Relaxed structures from a DFT study of interstitial N at the 30° Shockley partial in C (Fd-3m)

They can include metastable forms and reference structures, such as a clean host or a free molecule. Learned potentials proposed many of the starting structures, and made any amorphous part.

The defect in the perfect supercell (C576N, charge -1), relaxed in r2SCAN:
577
Lattice="13.0796 -12.3316 0 13.0796 12.3316 0 0 0 10.0687" pbc="T T T"
C 13.077 -10.794 -0.001
C 14.531 -10.277 0
C 10.171 -8.736 0
C 14.53 -8.736 0
C 11.624 -8.223 0
C 15.983 -8.219 0
C 7.268 -6.677 0
C 11.623 -6.682 0
C 15.979 -6.678 0.001
C 8.719 -6.166 0
C 13.074 -6.168 0.001
C 17.426 -6.155 0.004
C 8.719 -4.624 0
C 13.068 -4.626 0.002
C 17.37 -4.61 0.027
C 5.817 -4.108 0
C 10.17 -4.112 0
C 14.514 -4.11 0.004
C 18.781 -4.091 0.021
C 5.815 -2.567 0
C 10.17 -2.571 0
C 14.518 -2.568 0.002
C 23.24 -2.6 0
C 18.837 -2.531 0.017
C 2.911 -2.053 0
C 7.267 -2.054 0
C 11.622 -2.059 0.001
C 15.967 -2.049 0.003
C 20.29 -1.958 0.021
C 2.909 -0.511 0
C 7.267 -0.513 0
C 11.625 -0.519 0.001
C 15.975 -0.508 0.002
C 20.308 -0.455 0.027
C 4.362 0.004 0
C 8.721 -0.002 0
C 13.078 -0.004 0.001
C 17.426 0.013 0.003
C 21.784 0.007 0.004
C 4.362 1.547 -0.001
C 8.724 1.538 0
C 13.083 1.536 0.001
C 21.794 1.545 0.001
C 17.432 1.551 0.003
C 10.183 2.041 0.003
C 14.535 2.054 0.001
C 18.885 2.07 0.004
C 23.248 2.054 0
C 10.192 3.572 0.006
C 14.54 3.594 0.001
C 18.891 3.605 0.002
C 11.645 4.094 0.004
C 15.991 4.112 0.001
C 20.345 4.114 0.001
C 11.657 5.632 0.006
C 7.291 5.675 0
C 15.995 5.653 0.001
C 8.799 6.079 0.043
C 13.104 6.156 0.004
C 17.446 6.169 0
C 8.927 7.562 0.031
C 13.111 7.7 0.006
C 17.447 7.71 0
C 10.283 8.176 0.043
C 14.552 8.219 0.003
C 14.539 9.762 0
C 13.076 12.327 -0.001
C 19.614 -4.622 1.224
C 21.093 -4.125 1.181
C 21.068 -2.566 1.224
C 12.35 -10.28 1.258
C 12.35 -8.738 1.259
C 16.714 -8.731 1.258
C 9.445 -8.221 1.259
C 13.803 -8.223 1.259
C 9.445 -6.68 1.259
C 13.801 -6.682 1.26
C 18.168 -6.673 1.255
C 6.543 -6.163 1.259
C 10.897 -6.168 1.259
C 15.25 -6.165 1.262
C 6.543 -4.622 1.258
C 10.895 -4.626 1.259
C 15.234 -4.622 1.27
C 7.993 -4.11 1.258
C 12.344 -4.113 1.26
C 16.671 -4.106 1.273
C 3.638 -2.566 1.259
C 7.993 -2.568 1.258
C 12.346 -2.572 1.26
C 16.688 -2.56 1.268
C 5.089 -2.052 1.258
C 9.444 -2.057 1.259
C 13.796 -2.056 1.261
C 22.522 -2.065 1.251
C 18.137 -2.036 1.267
C 0.727 -0.515 1.258
C 5.088 -0.51 1.258
C 9.446 -0.517 1.259
C 13.801 -0.516 1.26
C 18.148 -0.496 1.268
C 22.52 -0.519 1.255
C 2.18 0.001 1.258
C 6.541 0.003 1.258
C 10.901 -0.007 1.26
C 15.253 0.002 1.261
C 19.6 0.035 1.273
C 23.974 -0.006 1.257
C 2.18 1.542 1.258
C 6.542 1.544 1.258
C 10.906 1.529 1.261
C 15.258 1.542 1.26
C 23.976 1.537 1.258
C 19.608 1.562 1.27
C 12.359 2.046 1.26
C 3.634 2.059 1.258
C 7.996 2.054 1.258
C 16.71 2.061 1.261
C 21.068 2.061 1.262
C 8.002 3.595 1.26
C 12.366 3.585 1.262
C 16.715 3.601 1.26
C 21.072 3.6 1.26
C 5.089 4.117 1.257
C 9.471 4.077 1.276
C 13.817 4.105 1.261
C 18.167 4.117 1.26
C 9.487 5.594 1.285
C 13.824 5.646 1.262
C 18.17 5.656 1.259
C 10.938 6.14 1.274
C 6.547 6.173 1.251
C 15.273 6.165 1.26
C 10.969 7.69 1.284
C 15.275 7.707 1.261
C 12.395 8.211 1.276
C 16.723 8.224 1.26
C 12.359 9.756 1.26
C 13.81 10.275 1.258
C 13.078 -10.792 2.517
C 14.532 -10.277 2.517
C 10.171 -8.737 2.517
C 14.532 -8.735 2.517
C 11.624 -8.224 2.517
C 15.986 -8.219 2.517
C 7.268 -6.677 2.518
C 11.623 -6.682 2.518
C 15.984 -6.678 2.517
C 8.719 -6.166 2.517
C 13.074 -6.168 2.518
C 17.44 -6.162 2.516
C 8.718 -4.624 2.517
C 13.068 -4.626 2.521
C 17.433 -4.621 2.516
C 5.818 -4.108 2.517
C 10.168 -4.112 2.517
C 14.515 -4.111 2.522
C 18.898 -4.107 2.507
C 5.816 -2.566 2.517
C 10.169 -2.571 2.517
C 14.52 -2.569 2.521
C 18.887 -2.566 2.513
C 23.254 -2.577 2.514
C 2.911 -2.053 2.517
C 7.267 -2.054 2.517
C 11.621 -2.059 2.517
C 15.972 -2.051 2.522
C 20.344 -2.063 2.507
C 2.908 -0.512 2.517
C 7.267 -0.513 2.517
C 11.625 -0.521 2.517
C 15.977 -0.51 2.521
C 20.34 -0.511 2.516
C 24.704 -0.519 2.516
C 4.361 0.003 2.517
C 8.72 -0.002 2.517
C 13.077 -0.004 2.518
C 17.429 0.009 2.522
C 21.795 -0.004 2.516
C 4.362 1.545 2.517
C 8.723 1.538 2.518
C 13.083 1.535 2.518
C 17.434 1.55 2.521
C 21.796 1.54 2.517
C 10.182 2.04 2.522
C 5.815 2.059 2.517
C 14.535 2.054 2.518
C 18.887 2.069 2.522
C 23.25 2.052 2.517
C 5.817 3.601 2.516
C 10.188 3.572 2.525
C 14.541 3.594 2.518
C 18.891 3.606 2.521
C 7.273 4.112 2.516
C 11.642 4.095 2.522
C 15.992 4.113 2.518
C 20.346 4.114 2.518
C 11.652 5.636 2.524
C 7.275 5.655 2.514
C 15.997 5.653 2.518
C 8.737 6.151 2.516
C 13.101 6.158 2.522
C 17.447 6.17 2.517
C 8.735 7.697 2.5
C 13.11 7.703 2.525
C 17.448 7.711 2.517
C 10.193 8.211 2.517
C 14.553 8.22 2.522
C 14.54 9.763 2.518
C 11.628 10.271 2.516
C 13.079 12.329 2.517
C 12.351 -10.279 3.776
C 12.351 -8.738 3.776
C 16.714 -8.732 3.776
C 9.445 -8.223 3.776
C 13.805 -8.222 3.776
C 9.445 -6.681 3.776
C 13.803 -6.681 3.776
C 18.169 -6.675 3.776
C 6.543 -6.162 3.776
C 10.896 -6.168 3.776
C 15.256 -6.166 3.776
C 6.543 -4.622 3.776
C 10.893 -4.626 3.776
C 15.251 -4.624 3.776
C 19.624 -4.622 3.776
C 7.993 -4.11 3.776
C 12.341 -4.114 3.776
C 16.71 -4.109 3.776
C 21.083 -4.118 3.776
C 3.639 -2.566 3.776
C 7.992 -2.569 3.776
C 12.345 -2.572 3.776
C 16.705 -2.567 3.776
C 21.072 -2.575 3.776
C 5.089 -2.052 3.776
C 9.444 -2.057 3.776
C 13.795 -2.056 3.776
C 18.162 -2.054 3.776
C 22.526 -2.064 3.776
C 0.727 -0.515 3.776
C 5.088 -0.511 3.776
C 9.446 -0.517 3.776
C 13.801 -0.516 3.776
C 18.16 -0.51 3.776
C 22.523 -0.519 3.776
C 2.181 0.001 3.776
C 6.541 0.002 3.776
C 10.901 -0.009 3.776
C 15.252 0.002 3.776
C 19.616 0 3.776
C 23.977 -0.005 3.776
C 2.18 1.542 3.776
C 6.542 1.544 3.776
C 10.906 1.526 3.776
C 15.258 1.543 3.776
C 19.616 1.547 3.776
C 23.977 1.538 3.776
C 12.36 2.045 3.776
C 3.634 2.058 3.776
C 7.996 2.054 3.776
C 16.71 2.062 3.776
C 21.07 2.056 3.776
C 7.999 3.595 3.776
C 12.367 3.583 3.776
C 16.715 3.602 3.776
C 21.072 3.598 3.776
C 5.09 4.115 3.776
C 9.458 4.097 3.776
C 13.818 4.104 3.776
C 18.167 4.12 3.776
C 9.459 5.642 3.776
C 13.825 5.646 3.776
C 18.17 5.658 3.776
C 6.547 6.169 3.776
C 10.917 6.155 3.776
C 15.274 6.165 3.776
C 10.914 7.7 3.776
C 15.279 7.708 3.776
C 12.371 8.216 3.776
C 16.725 8.224 3.776
C 12.358 9.758 3.776
C 13.811 10.276 3.776
C 13.078 -10.792 5.035
C 14.532 -10.277 5.035
C 10.171 -8.737 5.034
C 14.532 -8.735 5.035
C 11.624 -8.224 5.034
C 15.986 -8.219 5.035
C 7.268 -6.677 5.034
C 11.623 -6.682 5.034
C 15.984 -6.678 5.034
C 8.719 -6.166 5.034
C 13.074 -6.168 5.033
C 17.44 -6.162 5.035
C 8.718 -4.624 5.034
C 13.068 -4.626 5.031
C 17.433 -4.621 5.036
C 5.818 -4.108 5.035
C 10.168 -4.112 5.034
C 14.515 -4.112 5.029
C 18.898 -4.107 5.044
C 5.816 -2.566 5.035
C 10.169 -2.571 5.034
C 14.52 -2.569 5.031
C 18.887 -2.566 5.038
C 23.254 -2.577 5.037
C 2.911 -2.053 5.034
C 7.267 -2.054 5.035
C 11.621 -2.059 5.034
C 15.972 -2.051 5.03
C 20.344 -2.063 5.044
C 2.908 -0.512 5.035
C 7.267 -0.513 5.035
C 11.625 -0.521 5.034
C 15.977 -0.51 5.031
C 20.34 -0.511 5.036
C 24.704 -0.519 5.035
C 4.361 0.003 5.035
C 8.72 -0.002 5.034
C 13.077 -0.004 5.034
C 17.429 0.009 5.03
C 21.795 -0.004 5.035
C 4.362 1.545 5.035
C 8.723 1.538 5.034
C 13.083 1.535 5.034
C 17.434 1.55 5.031
C 21.796 1.54 5.034
C 10.182 2.04 5.029
C 5.815 2.059 5.035
C 14.535 2.054 5.034
C 18.887 2.069 5.029
C 23.25 2.052 5.035
C 5.817 3.601 5.035
C 10.188 3.572 5.027
C 14.541 3.594 5.034
C 18.891 3.606 5.031
C 7.273 4.112 5.035
C 11.642 4.095 5.029
C 15.992 4.113 5.034
C 20.346 4.114 5.033
C 11.652 5.636 5.027
C 7.275 5.655 5.037
C 15.997 5.653 5.034
C 8.737 6.151 5.035
C 13.101 6.158 5.029
C 17.447 6.17 5.034
C 13.11 7.703 5.027
C 17.448 7.711 5.034
C 10.193 8.211 5.035
C 14.553 8.22 5.029
C 14.54 9.763 5.034
C 11.628 10.271 5.035
C 13.079 12.329 5.035
C 8.735 7.697 5.052
C 12.35 -10.28 6.293
C 12.35 -8.738 6.293
C 16.714 -8.731 6.294
C 9.445 -8.221 6.293
C 13.803 -8.223 6.293
C 9.445 -6.68 6.293
C 13.801 -6.682 6.292
C 18.168 -6.673 6.297
C 6.543 -6.163 6.293
C 10.897 -6.168 6.293
C 15.25 -6.165 6.29
C 6.543 -4.622 6.293
C 10.894 -4.626 6.292
C 15.234 -4.622 6.281
C 19.614 -4.622 6.328
C 7.993 -4.11 6.293
C 12.344 -4.113 6.291
C 16.671 -4.106 6.278
C 3.638 -2.566 6.293
C 7.993 -2.568 6.293
C 12.346 -2.572 6.292
C 16.688 -2.56 6.284
C 21.068 -2.566 6.328
C 5.089 -2.052 6.293
C 9.444 -2.057 6.293
C 13.796 -2.056 6.291
C 22.522 -2.065 6.301
C 18.137 -2.036 6.284
C 0.727 -0.515 6.294
C 5.088 -0.51 6.293
C 9.446 -0.517 6.293
C 13.801 -0.516 6.292
C 18.148 -0.496 6.284
C 22.52 -0.519 6.297
C 2.18 0.001 6.293
C 6.541 0.003 6.293
C 10.901 -0.007 6.292
C 15.253 0.002 6.291
C 19.6 0.035 6.278
C 23.974 -0.006 6.295
C 2.18 1.542 6.293
C 6.542 1.544 6.294
C 10.906 1.529 6.291
C 15.258 1.542 6.292
C 23.976 1.537 6.294
C 19.608 1.562 6.281
C 12.359 2.046 6.291
C 3.634 2.059 6.293
C 7.996 2.054 6.293
C 16.71 2.061 6.291
C 21.068 2.061 6.29
C 8.002 3.595 6.292
C 12.366 3.585 6.29
C 16.715 3.601 6.292
C 21.072 3.6 6.292
C 5.089 4.117 6.295
C 9.471 4.077 6.276
C 13.817 4.105 6.291
C 18.167 4.117 6.291
C 9.487 5.594 6.267
C 13.824 5.646 6.29
C 18.17 5.656 6.292
C 10.938 6.14 6.278
C 6.547 6.173 6.301
C 15.273 6.165 6.291
C 10.969 7.69 6.267
C 15.275 7.707 6.291
C 12.395 8.211 6.276
C 16.723 8.224 6.292
C 12.359 9.756 6.292
C 13.81 10.275 6.293
C 21.093 -4.125 6.371
C 17.426 -6.155 7.547
C 13.068 -4.626 7.55
C 17.37 -4.61 7.524
C 14.514 -4.11 7.548
C 18.781 -4.091 7.531
C 14.518 -2.568 7.549
C 18.837 -2.531 7.535
C 15.967 -2.049 7.548
C 20.29 -1.958 7.531
C 15.975 -0.508 7.549
C 20.308 -0.455 7.524
C 17.426 0.013 7.548
C 21.784 0.007 7.547
C 17.433 1.551 7.549
C 10.183 2.041 7.549
C 18.885 2.07 7.548
C 10.192 3.572 7.546
C 18.891 3.605 7.55
C 11.645 4.094 7.548
C 11.657 5.632 7.546
C 8.799 6.079 7.509
C 13.104 6.156 7.548
C 8.927 7.561 7.521
C 13.111 7.7 7.546
C 10.283 8.176 7.509
C 14.552 8.219 7.549
C 13.077 -10.794 7.552
C 14.531 -10.277 7.552
C 10.171 -8.736 7.551
C 14.53 -8.736 7.552
C 11.624 -8.223 7.551
C 15.983 -8.219 7.551
C 7.268 -6.677 7.551
C 11.623 -6.682 7.551
C 15.979 -6.678 7.55
C 8.719 -6.166 7.551
C 13.074 -6.168 7.551
C 8.719 -4.624 7.551
C 5.817 -4.108 7.551
C 10.169 -4.112 7.551
C 5.815 -2.567 7.552
C 10.17 -2.571 7.551
C 23.24 -2.6 7.552
C 2.911 -2.053 7.551
C 7.267 -2.054 7.552
C 11.622 -2.059 7.551
C 2.909 -0.511 7.552
C 7.267 -0.513 7.552
C 11.625 -0.519 7.551
C 24.7 -0.523 7.553
C 4.362 0.004 7.552
C 8.721 -0.002 7.551
C 13.078 -0.004 7.551
C 4.362 1.547 7.552
C 8.724 1.538 7.551
C 13.083 1.536 7.551
C 21.794 1.545 7.55
C 5.817 2.062 7.553
C 14.535 2.054 7.551
C 23.248 2.054 7.551
C 5.819 3.607 7.553
C 14.54 3.594 7.551
C 7.276 4.122 7.556
C 15.991 4.112 7.551
C 20.345 4.114 7.551
C 7.291 5.675 7.552
C 15.995 5.653 7.551
C 17.446 6.169 7.551
C 17.447 7.71 7.551
C 14.539 9.762 7.551
C 11.62 10.264 7.556
C 13.076 12.327 7.553
C 12.348 -10.281 8.81
C 12.35 -8.738 8.81
C 16.714 -8.728 8.81
C 9.445 -8.221 8.81
C 13.803 -8.223 8.81
C 9.445 -6.68 8.81
C 13.8 -6.681 8.81
C 18.169 -6.657 8.81
C 6.542 -6.163 8.81
C 10.897 -6.167 8.81
C 15.25 -6.164 8.81
C 19.627 -6.102 8.81
C 6.542 -4.622 8.81
C 10.895 -4.626 8.81
C 15.235 -4.62 8.81
C 19.406 -4.538 8.81
C 7.993 -4.11 8.81
C 12.345 -4.113 8.81
C 16.67 -4.101 8.81
C 20.57 -3.756 8.81
C 3.638 -2.567 8.81
C 7.993 -2.568 8.81
C 12.346 -2.572 8.81
C 16.684 -2.558 8.81
C 20.919 -2.398 8.81
C 5.089 -2.052 8.81
C 9.445 -2.057 8.81
C 13.796 -2.056 8.81
C 22.469 -2.084 8.81
C 18.128 -2.03 8.81
C 0.727 -0.516 8.81
C 5.088 -0.51 8.81
C 9.447 -0.516 8.81
C 13.801 -0.515 8.81
C 18.145 -0.493 8.81
C 22.506 -0.526 8.81
C 2.18 0.001 8.81
C 6.541 0.003 8.81
C 10.901 -0.007 8.81
C 15.252 0.003 8.81
C 19.596 0.034 8.81
C 23.966 -0.01 8.81
C 2.18 1.543 8.81
C 6.543 1.545 8.81
C 10.906 1.53 8.81
C 15.258 1.543 8.81
C 23.973 1.536 8.81
C 19.606 1.56 8.81
C 12.36 2.047 8.81
C 3.635 2.061 8.81
C 7.998 2.055 8.81
C 16.71 2.062 8.81
C 21.067 2.061 8.81
C 8.005 3.597 8.81
C 12.366 3.585 8.81
C 16.715 3.601 8.81
C 21.071 3.6 8.81
C 5.09 4.126 8.81
C 9.475 4.078 8.81
C 13.817 4.105 8.81
C 18.167 4.117 8.81
C 9.499 5.591 8.81
C 13.824 5.646 8.81
C 18.17 5.656 8.81
C 10.944 6.136 8.81
C 15.272 6.165 8.81
C 10.976 7.68 8.81
C 15.274 7.707 8.81
N 8.53 7.841 8.81
C 12.395 8.207 8.81
C 16.722 8.223 8.81
C 12.358 9.753 8.81
C 13.81 10.274 8.81
C 24.7 -0.523 10.067
C 5.817 2.062 10.068
C 5.819 3.607 10.067
C 7.276 4.122 10.064
C 11.62 10.264 10.064
